{"formula": "amorphous Ga-Zn oxide (Ga:Zn = 2:1)", "case": "Ga atom (bonded to 4 O at 1.83 to 1.90 Å) (the 3rd highest in coupling of 3 such), defect-free, quenched sample 6", "xc": "LAK on r2SCAN geometries", "remark": "such values missed their lab check; a learned potential made the glass", "⁷¹Ga C_Q [MHz]": -16.1}
{"formula": "Ga2O3 with an amorphous structure", "case": "Ga atom (bonded to 5 O; to 4 O without the defect; 3.78 Å from the defect) at an O vacancy holding two H (charge 0; as two H on metals; the missing O was bonded to 3 Ga; nearest metals Ga at 1.6 Å, Ga at 2.0 Å, Ga at 2.1 Å, Ga at 3.0 Å and Ga at 3.6 Å)", "xc": "r2SCAN", "remark": "such values missed their lab check; a learned potential made the glass", "⁷¹Ga C_Q [MHz]": -18.1, "electric field gradient asymmetry parameter": 0.27}
{"formula": "amorphous GaZnO_x (Ga/Zn = 5/1)", "case": "Ga atom (bonded to 4 O at 1.82 to 1.87 Å) (the lower in coupling of 2 such), melt-quench model no. 8, without defects", "xc": "r2SCAN with semicore states", "remark": "such values missed their lab check; a learned potential made the glass", "⁷¹Ga C_Q [MHz]": -13.6}
{"formula": "amorphous In-Ga oxide (In:Ga = 1:5)", "case": "Ga atom (bonded to 5 O at 1.82 to 2.01 Å), defect-free, quenched sample 5", "xc": "LAK on r2SCAN geometries", "remark": "such values missed their lab check; a learned potential made the glass", "⁷¹Ga C_Q [MHz]": 20.7}
{"formula": "amorphous GaZnO_x (Ga/Zn = 1/1)", "case": "Ga atom (bonded to 4 O; 3.31 Å from the defect) at an O vacancy holding one H (charge -1; as H on metal; the missing O was bonded to 2 Ga and 1 Zn; nearest metals Ga at 1.2 Å, Ga at 1.7 Å, Zn at 2.7 Å, Ga at 3.5 Å and Zn at 3.6 Å)", "xc": "HSE06 on r2SCAN geometries", "remark": "such values missed their lab check; a learned potential made the glass; metals trap two of the electrons; the sign means little, as η is near 1", "⁷¹Ga C_Q [MHz]": -14.8}
{"formula": "a-InGaZnO (In:Ga:Zn = 1:4:1)", "case": "Ga atom (bonded to 4 O at 1.82 to 1.87 Å) (the higher in coupling of 2 such), melt-quench model no. 8, without defects", "xc": "LAK on r2SCAN geometries", "remark": "such values missed their lab check; a learned potential made the glass", "⁷¹Ga C_Q [MHz]": 13.5}